Computed values

When tetragonal Ba4 La1 Mg5 (space group P4/mmm) is calculated with r²SCAN, the formation enthalpy is -0.06 eV per atom. When In4BrCl3 (space group Pmn21) is calculated with r2SCAN+rVV10, the formation enthalpy is -0.91 eV per atom. We ran r²SCAN on ZrTa14Nb (space group Cmmm) and found that its formation enthalpy is 0.04 eV per atom. We ran r²SCAN on tetragonal Fe1 P1 Ta4 (space group P4/mcc) and found that its formation enthalpy is -0.38 eV per atom. We ran r2SCAN+rVV10 on monoclinic Ce1 S4 Tl4 (space group C2/m) and found that its formation enthalpy is -1.01 eV per atom. We ran r2SCAN+U on monoclinic Cr1 Fe1 O5 Y1 (space group P2_1/c) and found that its formation enthalpy is -2.58 eV per atom. When hexagonal Ag2 Al1 Mg3 Y3 (space group P-62m) is calculated with r²SCAN, the formation enthalpy is -0.28 eV per atom. When orthorhombic Ag5 In1 (space group Cmmm) is calculated with r²SCAN, the formation enthalpy is -0.03 eV per atom. When orthorhombic Ce1 N4 Y3 (space group Cmmm) is calculated with r²SCAN, the formation enthalpy is -1.88 eV per atom. We ran r2SCAN+rVV10 on triclinic C14H12F2N2O3 (space group P-1) and found that its formation enthalpy is -0.36 eV per atom. We ran r2SCAN+rVV10 on monoclinic C14H16B2F4N4 (space group P2_1/c) and found that its formation enthalpy is -0.51 eV per atom. When tetragonal Al3 Fe4 W1 (space group P4/mmm) is calculated with r²SCAN, the formation enthalpy is -0.12 eV per atom. We ran r²SCAN on monoclinic Mg1 Na1 O2 Rb1 (space group C2/c) and found that its formation enthalpy is -1.93 eV per atom. When monoclinic K2 Np1 Te4 Th1 (space group P2/m) is calculated with r2SCAN+rVV10, the formation enthalpy is -1.40 eV per atom. When tetragonal Ag1 Hf1 Pt1 (space group P4/nmm) is calculated with r²SCAN, the formation enthalpy is -0.72 eV per atom. When Sr2Ru2CP2 (space group C2/m) is calculated with r²SCAN, the formation enthalpy is -0.81 eV per atom. When hexagonal Ga1 Nb2 V3 (space group P6_3/mmc) is calculated with r²SCAN, the formation enthalpy is -0.19 eV per atom. When monoclinic Pa8 S17 Zr1 (space group C2/m) is calculated with r²SCAN, the formation enthalpy is -1.92 eV per atom. We ran r²SCAN on La3Rh7Sn2 (space group R-3m) and found that its formation enthalpy is -0.66 eV per atom. When monoclinic Ge2 Na3 Te6 U1 (space group C2/m) is calculated with r2SCAN+rVV10, the formation enthalpy is -0.70 eV per atom. We ran r²SCAN on tetragonal Fe2 Ta3 V1 (space group P4/mmm) and found that its formation enthalpy is -0.05 eV per atom. We ran r2SCAN+rVV10 on tetragonal Cs1 P1 Tc1 (space group P4/nmm) and found that its formation enthalpy is -0.47 eV per atom. When tetragonal Th4CmO10 (space group I4/mmm) is calculated with r²SCAN, the formation enthalpy is -3.95 eV per atom. We ran r²SCAN on tetragonal In5 Rh1 Y1 (space group P4/mmm) and found that its formation enthalpy is -0.54 eV per atom.